L12 ScIn3 in Pm-3m, (111) surface, 5.1 Å film / MACE-MPA-0 (machine-learned potential) / surface energy σ: 0.64 J m⁻²
Zn4HgSe4Te in Imm2, no. 44, (100) surface plane, 8.4 Å film / DFT-PBE / surface energy σ: 0.23 J m⁻²
Co-Cu compound Co3Cu2 in Immm, no. 71, (001) surface plane, 19.0 Å film / DFT-PBE / surface energy σ: 1.68 J m⁻²
GeCSi6 in Cm, no. 8, (010) surface plane, 5.6 Å film / DFT-PBE / surface energy σ: 1.19 J m⁻²
HfN in P63/mmc, (10-10) surface, 5.4 Å film / DFT (LDA) / surface energy σ: 2.66 J m⁻²
K-In compound KIn4 in I4/mmm, no. 139, (100) surface plane, 4.9 Å film / DFT-PBE / surface energy σ: 0.37 J m⁻²
yttrium scandium nitride (YSc4N5) in I4/m, no. 87, (001) surface plane, 4.6 Å film / MACE-MPA-0 (machine-learned potential) / surface energy σ: 1.00 J m⁻²
W-Mo compound W2Mo in I4/mmm, no. 139, (001) surface plane, 18.9 Å film / DFT-PBEsol / surface energy σ: 4.39 J m⁻²
iron nickel boride (FeNiB2) in I-4m2, no. 119, (100) surface plane, 5.9 Å film / SevenNet-0 (machine-learned potential) / surface energy σ: 2.03 J m⁻²
titanium niobium aluminum carbide (Ti3NbAl2C2) in P3m1, no. 156, (11-20) surface plane, 7.7 Å film / DFT (r2SCAN) (remark: doubtful: it includes the strain energy of another functional's geometry) / surface energy σ: 2.62 J m⁻²
SrAlGe in P-6m2, (11-20) surface, 12.9 Å film / r²SCAN+SOC / surface energy σ: 0.84 J m⁻²
L10 CuAu in P4/mmm, no. 123, (110) surface plane, 8.0 Å film / DFT-PBEsol / surface energy σ: 1.42 J m⁻²
Cu-Sn compound Cu3Sn in P63/mmc, no. 194, (0001) surface plane, 4.3 Å film / PBEsol+D3 (remark: doubtful: it includes the strain energy of another functional's geometry) / surface energy σ: 1.64 J m⁻²
delafossite CoPdO2 in R-3m, no. 166, (10-10) surface plane, 4.1 Å film / DFT-PBE / surface energy σ: 1.43 J m⁻²
Fe-Co-Ni compound FeCoNi in Imm2, no. 44, (010) surface plane, 8.7 Å film / PET-OMat-S (machine-learned potential) / surface energy σ: 2.49 J m⁻²
InGaAlAs3 in P3m1, (11-20) surface, 8.2 Å film / revPBE / surface energy σ: 0.47 J m⁻²
Mo-Pt-Pd compound Mo2Pt3Pd in Pmm2, no. 25, (110) surface plane, 9.0 Å film / DFT-PBEsol / surface energy σ: 2.27 J m⁻²
NiRuGeSi in Pmn21, no. 31, (010) surface plane, 16.5 Å film / SevenNet-l3i5 (machine-learned potential) / surface energy σ: 1.67 J m⁻²
NaTaO3 (sodium tantalum oxide) in Cmcm, no. 63, (100) surface plane, 7.2 Å film / MS2 (remark: doubtful: it includes the strain energy of another functional's geometry) / surface energy σ: 0.31 J m⁻²
In2Bi in P-6m2, (11-20) surface, 8.1 Å film / DFT (r2SCAN) (remark: doubtful: it includes the strain energy of another functional's geometry) / surface energy σ: 0.31 J m⁻²
NiSi (nickel monosilicide) in Pmmn, no. 59, (001) surface plane, 9.4 Å film / MACE-MPA-0 (machine-learned potential) (remark: doubtful) / surface energy σ: 1.97 J m⁻²
MnFe3 in P-6m2, (11-20) surface, 6.1 Å film / PET-OMat-S (machine-learned potential) / surface energy σ: 2.80 J m⁻²
ScAu2 in I4/mmm, (100) surface, 7.0 Å film / DFT-PBEsol / surface energy σ: 1.78 J m⁻²
baddeleyite-type hafnia, (010) surface plane, 7.7 Å film / DFT (LDA) / surface energy σ: 3.03 J m⁻²